DFT results

We ran DFT (r2SCAN) on W2FeNiSi2 (Cmcm, #63) and found that its calculated E_g is 0.00 eV.
We ran hybrid DFT (HSE06) on Hg1201 (P4/mmm, #123) and found that its calculated E_g is 1.98 eV.
When KAgF2 (P4/mmm, #123) is calculated with r2SCAN+rVV10, the calculated E_g is 2.17 eV.
When Mn5Cl6 (P-31m, #162) is calculated with DFT (r2SCAN), the calculated E_g is 0.72 eV.
We ran hybrid DFT (HSE06) on thorium triselenide (P2_1/m, #11) and found that its calculated E_g is 2.11 eV.
We ran r2SCAN+rVV10 on europium(II) carbonate (Pmmn, #59) and found that its calculated E_g is 1.20 eV.
We ran r2SCAN+U+rVV10 on LiMnF4 (C2/c) and found that its calculated E_g is 3.07 eV.
We ran hybrid DFT (HSE06) on CaPtO3 (P6_322, #182) and found that its calculated E_g is 3.86 eV.
We ran r2SCAN+rVV10 on NbCoPt2 (I4/mmm, #139) and found that its calculated E_g is 0.00 eV.
We ran hybrid DFT (HSE06) on Ba2PdTeO6 (Fm-3m, #225) and found that its calculated E_g is 1.25 eV.
We ran hybrid DFT (HSE06) on K3AgTe2 (R-3c) and found that its calculated E_g is 2.78 eV.
We ran DFT (r2SCAN) on CsMnFeF6 (Imma, #74) and found that its calculated E_g is 0.00 eV.
When HgHfO3 (R-3c) is calculated with hybrid DFT (HSE06), the calculated E_g is 2.84 eV.
We ran hybrid DFT (HSE06) on PbCdI2Br2 (C2/m, #12) and found that its calculated E_g is 3.35 eV.
We ran DFT (r2SCAN) on Ti3O4 (I4/mmm, #139) and found that its calculated E_g is 0.00 eV.
When ordered K0.5Na0.5Cl (I4_1/amd, #141) is calculated with DD-RSH-CAM, the calculated E_g is 8.98 eV.